First-principles data

V_O defect in amorphous In-Ga oxide, In/Ga = 2/1, O environment 2In + 2Ga, 4-site mean / HSE06 hybrid DFT (remark: a learned potential made the glass; not checked against measurements; the RPA puts such levels lower in energy; some of its traps are shallow in r2SCAN, and may ionise in a larger cell; leaves out sites that trap nothing; at some sites another trap is over 1 eV lower) / depth of the +2/0 charge-transition level below the conduction-band minimum, same site for both charge states -0.32 eV
O vacancy in amorphous In2O3 (in cells of 150 atoms), per-site values, averaged / HISS (remark: a learned potential made the glass; not checked against measurements; only 11 of 24 sites gave a value; leaves out sites that trap nothing, so probably too deep for the whole film; some of its traps are shallow in r2SCAN, and may ionise in a larger cell) / depth of the +2/0 charge-transition level below the conduction-band minimum, same site for both charge states -0.45 eV